Calculated properties

A Te dopant on an O site (Te_O) in β-gallia (lowest-energy configuration for each charge state) was studied in hybrid DFT (HSE06) (remark: not checked against measurements), where its lowest diagonal component of the elastic dipole tensor in its principal axes, for charge state +2 and a Fermi level at the valence band edge (positive if it swells the crystal) equals 11.5 eV, its elastic dipole tensor, middle principal component, q = +2, E_F at VBM, positive if the defect expands the lattice equals 22.8 eV and its P_1 in the +2 charge state for E_F = E_v (elastic dipole principal values ordered P_1 ≥ P_2 ≥ P_3, positive for dilatation of the crystal) equals 31.6 eV.
the gas-phase dissociative ionization e⁻ + AlMePh → AlPh⁺ + CH3 + 2 e⁻ was studied in B2GP-PLYP-D3(BJ)//ωB97X-D3(BJ) (remark: not checked against measurements), where its minimum energy thermochemically required for the reaction at 0 K equals 9.34 eV.
Within r2SCAN+rVV10, the etch step (*N)2(*NH)Si(NH2) + HBr(g) → (*N)2(*NH)SiBr + NH3(g) (HBr replacing NH2) on β-Si3N4(0001) with 6.0 NH2 and 6.0 NH per nm² (1.50 nm² cell) is found to have a Si-Br distance of the newly formed bond in the product of 2.29 Å.
Within DFT-PBEsol, wurtzite AlN with 25% La on the cation sublattice, the La atoms filling neighboring basal planes in turn (σ = 0, Al36La12N48 supercell) (remark: not checked against measurements) is found to have a lattice constant a of 3.266 Å and a unit-cell parameter c of 5.460 Å.
Within DFT-PBEsol, the [010]-oriented step edge on the aluminum-terminated (100) face of ruthenium monoaluminide (Pm-3m) (vicinal (201), terrace width = 6.0 Å, step height = 1 layer, unreconstructed, minimum-energy edge termination (PBEsol, midpoint μ), CN_min = 6 (Al), Al excess vs bulk + terraces = 0.5 atoms/period) (remark: such dipoles came out smaller than the few measured ones) is found to have a dipole moment per step-edge period μ_step (positive for a work function decrease) of -0.388 D.
MoCl5* + SiH3* → MoCl4* + SiH3Cl* on Mo(110) was studied in optB88-vdW//rev-vdW-DF2 (remark: the same calculation in rev-vdW-DF2 missed its lab check; only an estimate, as no saddle converged; further bonds break past the saddle), where its E_a relative to separately adsorbed reactants equals 0.56 eV.
breakdown of Al(CH3)2Cl already adsorbed on Al/Co-terminated CoAl(110) into Al(CH3)Cl* and CH3* was studied in RPBE//rev-vdW-DF2 (remark: this method puts whole depositions too far uphill), where its ΔE_r (each adsorbed species calculated separately) equals -0.50 eV.
An O atom (bonded to 1 In, 1 Ga and 2 Zn; 2.81 Å from the defect) at an O vacancy holding one H (charge +1; as H on metal; the missing O was bonded to 1 In and 2 Zn; nearest metals Zn at 1.8 Å, In at 2.0 Å, Zn at 3.0 Å, Zn at 3.1 Å and Ga at 3.1 Å) in a-InGaZnO (In:Ga:Zn = 1:1:4) was studied in DFT (r2SCAN) (remark: such values missed their lab check; a learned potential made the glass), where its ¹⁷O quadrupole coupling constant (C_Q) equals 2.90 MHz and its asymmetry η_Q of the quadrupole coupling tensor equals 0.70.
The etch step F2(g) → F (on a further Si and a further Si) + F (on the site's own Si), with the surface's Si-Si parted (the first reaction of F2 near the Si-Si dimer bond of (*Si)2(*SiH)SiH) on Si(100)-(2×1) surface with every surface dimer terminated by one H per atom (1.18 nm² supercell) was studied in r2SCAN+rVV10 (remark: this method missed its lab check on barriers; another bond may react more easily; no saddle was found), where its activation barrier relative to the initial state equals 0.00 eV.
Within r2SCAN + transition-state theory with a kT/h prefactor, a regular Si-Ge bond near the interface of SiO2 on Ge(001) (0.2 Å into the amorphous SiO2 from interface 2, total charge 0, reaction: Si-Ge + H2 → Si-H + H-Ge) (remark: one path at one site in one model; the reactants have a lower arrangement; not checked against measurements) is found to have a log₁₀ of the forward reaction rate (s⁻¹) including zero-point energy at 125 °C of -13.2 and a log₁₀ of the forward reaction rate (s⁻¹) including zero-point energy at 400 °C of -2.3.
An O atom (bonded to 3 Ga; 3.67 Å from the defect) at an O vacancy holding one H (charge -1; as H on metal; the missing O was bonded to 3 Ga; nearest metals Ga at 1.8 Å, Ga at 1.9 Å, Ga at 2.2 Å, Ga at 3.3 Å and Ga at 3.9 Å) in amorphous In-Ga oxide (In:Ga = 1:5) was studied in DFT (r2SCAN) (remark: such values missed their lab check; a learned potential made the glass; metals trap two of the electrons, and in HSE06 such forms are almost never as stable as charge +1), where its ¹⁷O quadrupole coupling constant (C_Q) equals 4.94 MHz and its asymmetry η_Q of the quadrupole coupling tensor equals 0.03.
Within transition-state theory on optB88-vdW//r2SCAN+rVV10, the reaction O-H* + Mo(NMe2)4 → O-Mo(NMe2)3* + HNMe2 (Mo(NMe2)4 = tetrakis(dimethylamido)molybdenum) on a-SiO2 with a surface OH coverage of 4.1 per nm² (supercell area 1.45 nm², p_gas = 10 Pa) (remark: r2SCAN+rVV10 missed its lab check on sticking probabilities; an upper limit; no saddle was found; one patch of a glass that a learned potential made; the slab has a lower form) is found to have a log10 of the reaction probability per surface collision at 250 °C of 0.0.